Simulation summary

B2GP-PLYP-D3(BJ)//ωB97X-D3(BJ) gives the gas-phase dissociative electron attachment e⁻ + Mn(EtCp)(OH) → Mn(EtCp)⁻ + OH (remark: not checked against measurements) a reaction threshold energy from thermochemistry at 0 K of 3.38 eV.
r2SCAN molecular dynamics predicts that one impact of a neutral 25 eV Ar atom on clean amorphous InGaZnO₄ surface (perpendicular incidence, impact site 0.1 Å from the centre of the largest hollow among the top atoms, path missing O (1.8 Å below the top) by 1.13 Å and Zn (2.4 Å below the top) by 1.83 Å, slab temperature 0 K) (remark: the total energy wasn't well conserved; one trajectory, not a mean; a learned potential made the glass) has a final Ek(remaining atoms) at t = 474 fs of 6.06 eV, an increase in potential energy at the end of the 474 fs run of 8.94 eV and a final energy loss to the surrounding solid through damping after 474 fs of 7.78 eV.
r²SCAN predicts that an O atom (bonded to 1 In and 2 Ga; 3.58 Å from the defect) at an O vacancy holding two H (charge 0; as two H on metals; the missing O was bonded to 3 Ga; nearest metals Ga at 1.9 Å, Ga at 2.3 Å, Ga at 2.7 Å, Ga at 3.0 Å and Ga at 3.3 Å) in amorphous In-Ga oxide (In:Ga = 1:2) (remark: not checked against measurements; a learned potential made the glass; includes a lasting rearrangement of the glass; with the core hole its sign may differ) has an initial-state O 1s core-level shift (CLS) from the mean O binding energy in the defect-free film of -1.00 eV and a change in the atom's initial-state O 1s binding energy on introducing the defect of -0.14 eV.
LAK ΔSCF on r2SCAN geometries predicts that a Zn atom (neighbours O at 2.04, 2.05, 2.05 and 2.27 Å; H at 1.92 Å; nearest metal In at 3.13 Å; 1.92 Å from the defect) at interstitial H (charge -1; as H on metal; nearest metals Zn at 1.9 Å, In at 1.9 Å, In at 2.1 Å, In at 3.1 Å and In at 3.2 Å) in amorphous In-Ga-Zn oxide (In:Ga:Zn = 3:1:1) (remark: not checked against measurements; a learned potential made the glass; usually not the lowest form at this charge; includes a lasting rearrangement of the glass; without the cell's charged background, about 0.2 eV higher per unit of positive charge) has a Zn 2p core-level binding energy shift relative to the Zn average in the defect-free film of 0.32 eV.
ωB97M-V/SMD//B3LYP-D4 predicts that the aqueous SiF₃-OSi(OH)₃ + HF₂⁻ reaction (Si–O cleavage, SiO₂ cluster model) (6 additional explicit H₂O, etchant at 1 mol L⁻¹, associative reaction path) (remark: this method missed its lab check) has a relative electronic energy of intermediate 3 (adduct, separated reactants as zero) of -130.0 kJ/mol, an electronic energy of TS4 (Si–O bond cleavage) relative to the separated reactants of -94.9 kJ/mol and a ΔEel(separated reactants → product complex) of -121.6 kJ/mol.
HSE06-D3(BJ)//r2SCAN+rVV10 predicts that the ligand transfer Cl* + HCOOH → HCOO* + HCl, which hands HCOO to a top Hf atom (originally bonded to 4 O and 3 Cl) on chlorinated m-HfO₂(1̄11) with 9.2 Cl/nm² (cell area 1.31 nm²) (remark: not checked against measurements; a far lower form of the product probably exists; includes the strain of a crowded layer; the product has a lower form) has an E_rxn, isolated reactants to isolated products of 0.35 eV.
r²SCAN gives an O atom (bonded to 2 Ga and 1 Zn; 2.92 Å from the defect) at an O vacancy holding one H (charge +1; as H on metal; the missing O was bonded to 2 Ga and 1 Zn; nearest metals Ga at 1.8 Å, Zn at 2.0 Å, Ga at 3.1 Å, Ga at 3.5 Å and Zn at 3.6 Å) in amorphous gallium zinc oxide with an atomic Ga:Zn ratio of 1:1 (remark: not checked against measurements; a learned potential made the glass; without the cell's charged background, about 0.2 eV higher per unit of positive charge; with the core hole its sign may differ) an initial-state O 1s core-level shift (CLS) from the mean O binding energy in the defect-free film of 0.03 eV and a change in the atom's initial-state O 1s binding energy on introducing the defect of 0.08 eV.
rev-vdW-DF2 gives Al(C₂H₅)F₂ surface species on a NiAl(100) slab with aluminum termination (remark: this method missed its lab check) an adsorption energy ΔE_ads (exothermic negative) of -2.56 eV and a formation energy ΔEf with respect to solid aluminum and gaseous CH₄, HF and H₂ of -3.81 eV.
r2SCAN on HSE06 geometries predicts that a pair made of S at the O position and a vacancy on the Zn sublattice in B4 ZnO (charge +1, spin 1/2, about C1 symmetry, nucleus: Zn with 3 O at 1.92 to 1.93 Å and 1 S at 2.69 Å, 2.69 Å from the atom with the most spin) (remark: the isotropic part lacks core polarization) has an isotropic hyperfine coupling constant of ⁶⁷Zn of 7.62 MHz and a b(⁶⁷Zn) (hyperfine convention A∥ = a + 2b) of 4.26 MHz.
LAK on r2SCAN+rVV10 geometries gives 2H-WSe2 (P63/mmc) with Cl on 2.08% of the Se sites (6.7×10²⁰ cm⁻³) (bulk layered crystal, periodic array of neutral dopants, at the undoped r2SCAN+rVV10 lattice, no spin-orbit coupling) (remark: not checked against measurements) a majority-spin energy shift due to doping of the lowest-lying state of the split conduction band bottom of -0.150 eV, a share of spectral weight held by the lowest level resulting from the splitting of the majority-spin CBM of 39 %, an energy shift upon doping of the second-lowest majority-spin level of the split conduction band minimum of -0.056 eV, a spectral weight of the second-lowest component of the split conduction band edge, spin majority of 8 %, a ΔE on doping of the third-lowest level into which the CB edge splits, majority spin of -0.012 eV and a spectral weight of the third-lowest level into which the conduction band edge splits, majority spin of 40 %.
r²SCAN predicts that Ni interstitial at the 90° Shockley partial dislocation in Ge (Fd3̄m, #227) (Burgers vector 1/6⟨112⟩, line along ⟨110⟩, glide plane (111), core structure: glide set, with the double-period reconstruction, one defect per 16.1 Å of line) (remark: this method missed its lab check in Si) has a binding energy to the dislocation in charge state 0 (positive = attractive) of 0.67 eV.
HSE06 on r2SCAN geometries gives an O atom (bonded to 1 Ga and 3 Zn at 1.87 to 2.15 Å) in amorphous phase of In-Ga-Zn-O with 1:3:2 cation stoichiometry (quenched sample no. 6, free of defects) (remark: such values missed their lab check; a learned potential made the glass) a ¹⁷O quadrupolar coupling constant C_Q of 2.72 MHz.
HSE predicts that Zr at the Y position in cubic Y₂O₃ (Ia3̄, #206) (charge 0, spin 1/2, on the Y site with 6 O at a mean 2.28 Å, about C3 symmetry, nucleus: O with 4 Y at 2.24 to 2.31 Å, 4.09 Å from the atom with the most spin, mean of 3 alike) has a Fermi contact hyperfine coupling a_iso of ¹⁷O of -8.05 MHz, a ¹⁷O dipolar hyperfine coupling T (A∥ = a_iso + 2T) of -1.83 MHz, an eQV_zz/h at the ¹⁷O nucleus of -0.79 MHz, a quadrupolar asymmetry parameter ηQ of 0.44, a spin-up minus spin-down electron count in the atom's Voronoi cell of 0.034 electrons and an integrated s spin density inside the atomic PAW sphere of 0.001 electrons.
DD-RSH-CAM predicts that Nb at the Al position in ordered In₀.₂₅Al₀.₇₅P (P4̄3m, #215) (ordered alloy) (remark: less sure for a partly filled d or f shell; a charge may not be stable) has a charge-state transition level (+2/+1) referenced to the VBM of 0.30 eV and a charge-state transition level (+2/+1) under the CBM of 2.25 eV.
binary-encounter-Bethe (BEB) theory on G0W0 levels//ωB97X-D3(BJ) gives gaseous In(vinyl)3 (name: trivinylindium) (remark: not checked against measurements) an electron-impact TICS at 10 eV of 0.122 Å², an electron-impact TICS at 12 eV of 1.49 Å², an electron-impact TICS at 15 eV of 3.89 Å², an electron-impact TICS at 20 eV of 8.31 Å², an electron-impact TICS at 30 eV of 14.6 Å² and an electron-impact TICS at 50 eV of 19.6 Å².
optB86b-vdW predicts that 1L-SnSe₂ on polar 1L-In₂Te₃ (α-In₂Se₃ type) (2×2/√3×√3 interface, twist θ = 30°, polar sheet strained to commensurability, its P away from SnSe₂, contact on its CN = 6 side) (remark: not checked against measurements) has a valence band edge Ev relative to the vacuum above the top surface of -5.862 eV and a vacuum-aligned CBM (top-side vacuum reference) of -5.432 eV.
LAK on r2SCAN geometries predicts that an In atom (neighbours O at 2.12, 2.15, 2.21, 2.34, 2.48 and 2.61 Å; H at 1.87 Å; nearest metal In at 3.28 Å; 1.87 Å from the defect) at an O vacancy holding two H (charge 0; as two H on metals; the missing O was bonded to 3 In and 1 Ga; nearest metals In at 2.1 Å, Ga at 2.2 Å, In at 2.3 Å, In at 2.4 Å and In at 3.3 Å) in amorphous indium gallium oxide with an atomic In:Ga ratio of 3:1 (remark: such values missed their lab check, which had only other elements; a learned potential made the glass) has a ¹¹⁵In quadrupole coupling C_Q (eQV_zz/h) of -224 MHz and a ηQ of 0.40.
HSE predicts that interstitial H in amorphous In-W oxide (In:W = 5:1) (165-atom sample no. 5) (remark: a learned potential made the glass; not checked against measurements; the RPA puts such levels lower in energy) has a position of the (+1/-1) defect level below the bottom of the conduction band (energetically most favourable site for each charge, hydride centres only at -1) of -0.57 eV and a depth of the thermodynamic transition level ε(+1/-1) below the CBM, using the most stable site for each charge of -0.25 eV.
HSE predicts that a pair made of B at the Si position and a Si-on-N antisite in β-Si₃N₄ (on N bonded to 3 Si at 1.73 Å on average, magnetization 1 μB per cell at charge +1 and 0 μB per cell at charge 0) (remark: the same atoms are lower as another defect; such energies were too low in their lab check) has a vertical luminescence energy for conduction-band electron capture, initial defect charge +1 of 3.03 eV, a vertical excitation energy from the defect level to the CBM, initial charge state 0 of 5.02 eV, a vertical PL energy, valence band hole captured by the defect at q = 0 of 0.75 eV and a vertical photoionization energy for hole emission from charge state +1 of 2.74 eV.
rev-vdW-DF2 predicts that the RuHF₄ + H → RuF₄ + H₂ reaction with all species adsorbed on Al/Ru-terminated RuAl(110) (remark: this method missed its lab check; only an estimate, as no saddle converged) has an activation barrier from reactants adsorbed at infinite separation of 1.31 eV.
HSE predicts that C on O's site next to La on Zr's site in monoclinic ZrO2 (P21/c) (charge 0, spin 1/2, on the O site with 4 Zr at a mean 2.21 Å, about C1 symmetry, nucleus: O with 3 Zr at 2.03 to 2.16 Å, 4.55 Å from the atom with the most spin) has a Fermi contact hyperfine coupling a_iso of ¹⁷O of -11.5 MHz, a ¹⁷O dipolar hyperfine coupling T (A∥ = a_iso + 2T) of -2.37 MHz, an eQV_zz/h at the ¹⁷O nucleus of -0.89 MHz, a quadrupolar asymmetry parameter ηQ of 0.29, a spin-up minus spin-down electron count in the atom's Voronoi cell of 0.014 electrons and an integrated s spin density inside the atomic PAW sphere of 0.001 electrons.
r²SCAN predicts that interstitial He diffusion in zincblende BN (path: the lowest for long-range travel, charge 0) (remark: not checked against measurements) has a lowest principal component of the activation elastic dipole tensor, transition state minus the orientation average of the ground state (positive if the crystal expands) of -10.4 eV, a ΔP2 (ΔP1 ≤ ΔP2 ≤ ΔP3), principal values of the saddle-point elastic dipole minus the orientation-averaged ground-state dipole, positive = expansive of 10.9 eV and a largest eigenvalue of ΔPij = Pij(saddle) − ⟨Pij(ground state)⟩ averaged over orientations (positive for lattice expansion) of 10.9 eV.
HSE predicts that a pair made of Ge at the In position and Mg at the In position in bixbyite In₂O₃ (charge +1, spin 1/2, on the In site with 6 O at a mean 2.18 Å and the In site with 6 O at a mean 2.19 Å, about C1 symmetry, nucleus: Ge with 6 O at 1.91 to 1.98 Å, part of the defect, 5.12 Å from the atom with the most spin) (remark: a lower, rearranged state exists; the isotropic part lacks core polarization) has an isotropic component of the germanium-73 hyperfine tensor of 0.21 MHz and an anisotropic ⁷³Ge hyperfine coupling constant b (A∥ = a + 2b) of -0.02 MHz.
ωB97M-V/SMD//B3LYP-D4 predicts that the aqueous cleavage of the Mo-N bond of MoO2(OH)-NHMoO2OH (a cluster model of the oxidised surface of a nitride of Mo) by acid hydrolysis with H3O⁺ (3 further explicit waters, etchant at 1 mol/L, hydrolysis) (remark: this method missed its lab check; the change with temperature is unreliable; the metal has fewer neighbors than in many solids, so may react far more easily than its film; the metal may hold too few waters; ωB97M-V's barriers on metals are below measured ones; forms with a further bridge, which can be much lower, were left out) has a largest free energy barrier at 80 °C measured from the reactants or any preceding minimum of 36.0 kJ/mol, a log10 of the Eyring rate constant per bond (s⁻¹) at 80 °C and 1 M etchant of 7.5, a largest free energy barrier at 160 °C measured from the reactants or any preceding minimum of 46.6 kJ/mol and a log10 of the Eyring rate constant per bond (s⁻¹) at 160 °C and 1 M etchant of 7.3.
r2SCAN ΔSCF on r2SCAN+rVV10 geometries gives a surface As atom (bonded to 2 Ga, and to O of the adsorbate; 0.1 Å above the adsorbate-free surface's top heavy atom) beside reacted H2O2 (split into H2O (on Ga) and O (on As and Ga)) on clean GaAs(110) (coverage = 0.74/nm2) (remark: its lab check passed, but had no case like this; other products may be lower) an As 3d5/2 core-level shift with respect to the substrate line of 0.52 eV, an initial-state contribution to the As 3d5/2 core-level shift relative to the substrate peak of 0.22 eV and an As 3d5/2 final-state shift vs. the substrate line of 0.30 eV.
ωB97M-V//ωB97X-D3(BJ) predicts that the gas-phase dissociation La(OH)(OiPr)2⁺ → La(OH)(OiPr) + OiPr⁺ (rearranged) (remark: not checked against measurements) has a 0 K dissociation energy of 2.20 eV.
B3LYP-D4/C-PCM predicts that the second intermediate along the pathway by which H₃PO₄ breaks the Si–N bond of SiF₃-NHCH₃ (a cluster representing SiCN) in water (3 further explicit waters, etchant at 1 mol/L, associative path; at this point: adduct) has a distance between the central Si and the leaving N of 1.923 Å, a Si-O bond length (entering group) of 1.657 Å and an angle between the newly bound group and the leaving group at the reaction center of 91 deg.
B3LYP-D4/C-PCM predicts that splitting of Si(OH)₃–CH₃ (a cluster mimicking low-k organosilica) at the Si–C bond by F⁻ in water (2 additional explicit H₂O, etchant at 1 mol L⁻¹, associative reaction path) (remark: this method missed its lab check) has a G(top) − G(bottom) at 25 °C for the two points that set the ωB97M-V barrier of 172.7 kJ/mol.
PBE0-D3(BJ) on r2SCAN+rVV10 geometries gives the reaction Ge-S + NH3 → Ge-NH2 + H-S of one molecule with one Ge-S bond in GeS₂ in non-crystalline form (for cleavage of one 2.15 Å bond selected for a low transition-state energy, where the attacked Ge has 3 S neighbors and the departing S has 2 Ge neighbors, with an Ge–S–Ge angle of 105°) (remark: the same calculation in r2SCAN+rVV10 missed its lab check on reaction energies; a learned potential made the glass; other bonds change too; includes a settling of the glass itself) a reaction energy relative to the gas-phase molecule and the pristine glass (negative = exothermic) of -0.98 eV.
HSE06 on r2SCAN geometries predicts that an O atom (bonded to 3 Ga; 2.77 Å from the defect) at an O vacancy holding one H (charge -1; as H on metal; the missing O was bonded to 2 Ga and 1 Zn; nearest metals Zn at 1.6 Å, Ga at 1.7 Å, Ga at 1.9 Å, Ga at 3.2 Å and Ga at 3.2 Å) in amorphous phase of In-Ga-Zn-O with 1:4:1 cation stoichiometry (remark: such values missed their lab check; a learned potential made the glass; metals trap two of the electrons, and in HSE06 such forms are almost never as stable as charge +1) has a ¹⁷O quadrupolar coupling constant C_Q of 6.25 MHz.
ωB97X-D3(BJ) gives the gas-phase insertion ScCp2Cl + SiH2 → Sc(SiH2Cl)Cp2 a d(Sc-Cl) for the reacting bond of reactant 1 of 2.37 Å, a Sc-Cl Mayer BO (reacting bond, reactant 1) of 1.00 and a Hirshfeld charge q_Sc in reactant 1 of 0.44 e.
rev-vdW-DF2 on r2SCAN+rVV10 geometries gives one Br atom on free-standing graphene with a divacancy whose 4 rim atoms are replaced by N (remark: barely checked against measurements) an adsorption energy at the most favorable site (isolated-atom reference, positive if exothermic) of 0.83 eV, a deepest-site energy with respect to half a Br₂ molecule of 0.41 eV and a relative stability vs an adatom on the pristine sheet at the deepest site (negative = more stable) of 0.04 eV.